| compound | space group | case | theory | remark | result |
|---|---|---|---|---|---|
| monoclinic HfO2 | - | Pd at the Hf position, total spin moment of 2 μB in the +2 charge state and 1 μB in the +1 charge state | DD-r2SCAN | such values missed their lab check | spectral width of the emission at T = 0 K (e⁻ capture, initial q = +2) 0.46 eV |
| a stack of ZrO2/SiO2 on Si(001) | - | interface 4, the lower (001) face of Si against SiO2 | TASK | one small model of the interface; the same calculation in HSE06 missed its lab check | valence band discontinuity, Ev(Si) − Ev(amorphous SiO2) 3.56 eV; conduction band step going from Si up to amorphous SiO2 3.93 eV |
| amorphous In-Ga-Zn oxide (In:Ga:Zn = 2:3:1) | - | O atom (bonded to 3 Ga; 3.95 Å from the defect) at interstitial H (charge -1; as a hydroxyl; nearest metals Zn at 2.4 Å, In at 2.5 Å, In at 2.5 Å, In at 2.6 Å and In at 2.9 Å) | r2SCAN meta-GGA | such values missed their lab check; a learned potential made the glass; metals trap two of the electrons, and in HSE06 such forms are almost never as stable as charge +1; includes a lasting rearrangement of the glass | oxygen-17 quadrupolar coupling C_Q 6.45 MHz; electric-field-gradient (EFG) asymmetry η 0.19 |
| near-interface oxygen vacancy in a-SiO2/a-InGaZnO4, structural model 2 | - | 5.4 Å into the amorphous SiO2 from interface 1, total charge 0, reaction: Si-Si + H2S → Si-SH + H-Si | r2SCAN meta-GGA | one path at one site in one model; an end point may not be fully relaxed; more than one step, with one saddle converged; not checked against measurements | reverse activation energy 1.68 eV |
| cubic AlRh | Pm-3m, no. 221 | unsupported 0.45-nm-thick nanosheet with (100) faces, made, 3 atomic planes, top and bottom surfaces terminated by aluminum | r2SCAN meta-GGA | the relaxation wasn't fully converged; magnetic here, unlike the bulk, perhaps spuriously | separation of atomic planes 1 and 2 from the top after relaxation 1.462 angstrom; separation of atomic planes 2 and 3 from the top after relaxation 1.462 angstrom |
| NF3 adsorbed on bare Rh(111) | - | coverage 1.01 per nm², reacted: split into N (on Rh) and 3 × F (on Rh), 3 F-N bonds opened | rev-vdW-DF2 | the same calculation in r2SCAN+rVV10 missed its lab check; other products may be lower | ΔE_ads, reactive, from the gas phase (exothermic < 0) -6.25 eV |
| amorphous phase of In-Ga-Zn-O with 1:4:1 cation stoichiometry | - | In atom (with a share of the trapped electrons; neighbours O at 2.11, 2.22, 2.22, 2.37 and 2.39 Å; nearest metal Ga at 2.77 Å; 1.86 Å from the defect) at an O vacancy holding one H (charge -1; as H on metal; the missing O was bonded to 1 In and 2 Ga; nearest metals Ga at 1.4 Å, In at 1.9 Å, Ga at 2.1 Å, In at 3.4 Å and Ga at 3.5 Å) | r2SCAN meta-GGA | not checked against measurements; a learned potential made the glass; metals trap two of the electrons, and in HSE06 such forms are almost never as stable as charge +1; without the cell's charged background, about 0.2 eV higher per unit of positive charge; with the core hole its sign may differ | In 1s BE shift (initial state only) vs. mean In BE of the defect-free film -0.27 eV; ΔEB(In 1s, initial state) with respect to the same site in the defect-free cell 0.04 eV |
| Pd lattice-matched in-plane to an Mg(0001) substrate | - | - | r2SCAN+rVV10 | this method missed its lab check on wetting; this method wrongly makes the bulk metal magnetic | wetting energy per atom for monolayer 1 (relative to unstrained bulk metal, negative if wetting is favorable) -0.02 eV; ΔEf (ML 2) per atom vs. unstrained bulk metal 0.66 eV; ΔEf (ML 3) per atom vs. unstrained bulk metal 0.26 eV; change in surface energy on adding the first monolayer, relative to the bulk metal -0.05 J/m2 |
| amorphous InGaZnO4 | - | O atom (bonded to 3 In; to 4 In without the defect; 2.78 Å from the defect) at interstitial H (charge -1; as a hydroxyl; nearest metals Ga at 2.3 Å, Ga at 2.5 Å, Zn at 2.8 Å, In at 2.9 Å and In at 3.0 Å) | r2SCAN meta-GGA | not checked against measurements; a learned potential made the glass; it may ionize in a larger cell; metals trap two of the electrons, and in HSE06 such forms are almost never as stable as charge +1; includes a lasting rearrangement of the glass; without the cell's charged background, about 0.2 eV higher per unit of positive charge; with the core hole its sign may differ | O 1s BE shift (initial state only) vs. mean O BE of the defect-free film -0.79 eV; ΔEB(O 1s, initial state) with respect to the same site in the defect-free cell -1.08 eV |
| CoCl2⁻ formation from gaseous CoCl2(PH3) by electron-induced dipolar dissociation with loss of PH3⁺ | - | - | ωB97M-V//ωB97X-D3(BJ) | not checked against measurements | 0 K thermochemical limit for the reaction 7.94 eV |
| Si0.5Ge0.5(100)-(2×1) slab whose dimer atoms each carry one H | - | C atom (in C5H3F6O2; bonded to 3 F and C; one of 2 alike) of reacted hexafluoroacetylacetone (enol) (turned into C5H3F6O2 (with H from the slab, on Si)), at a coverage of 0.82/nm² | r2SCAN+rVV10 | one random arrangement of the alloy; other products may be lower | minimum C–F bond length 1.34 angstrom; longest C-F bond distance 1.35 angstrom; interatomic distance between bonded C atoms 1.51 angstrom; height along the surface normal, measured from the adsorbate-free slab's topmost heavy atom 4.4 angstrom |
| gas-phase reaction YCp3 + NH3 → YCp2(NH2) + CpH | - | - | r2SCAN-D4//PBE0-D3(BJ) | not checked against measurements; the saddle lies below the separated products; the barrier from the reactants' complex may be much higher | ΔH^‡ at 298 K for one step, referenced to isolated reactants 46.2 kJ mol⁻¹ |